Q: What does GGA-PBE give for a sheet of AlBN2?
A: The electron affinity is 1.94 eV.

Task: estimate the MACE-MPA-0 (machine-learned potential) result for Ca3Cu3SbPAs (P-6).
Answer: volume 19.9 Å³/atom

Q: What does GGA-PBE give for In3AlAs4 (R3m)?
A: The density is 4.975 g/cm³, the mean distance to the nearest neighbour is 2.598 Å, the lattice constant a is 4.293 Å, the lattice constant c is 42.10 Å and the mean distance from the As site to its first shell of neighbours is 2.627 Å.

Task: estimate the GGA-PBE result for Na3Ag2F5 (I4/mmm).
Answer: formation energy -1.99 eV/atom

Task: estimate the GGA-PBEsol result for B3 ZnO.
Answer: calculated band gap 0.58 eV
When it is measured, the band gap is 3.27 eV (zinc blende).

Q: What does DFT-LDA give for ordered Ti0.5Zr0.5N (P-6m2) (+3% biaxial strain in the (10-10) plane, other dimensions held)?
A: The mean distance to the nearest neighbour is 2.178 Å, the shortest distance from Ti to its first shell of neighbours is 2.154 Å and the longest distance from Ti to its first shell of neighbours is 2.202 Å.

Task: estimate the GGA-PBE result for HfVB2 (Pmc2_1).
Answer: density of states within about 0.2 eV of the Fermi level 0.376 states/eV per atom

Q: What does DFT-LDA give for a sheet of MnMgSSe (on the lattice of MnFeSSe) (remark: doubtful)?
A: The work function is 4.95 eV.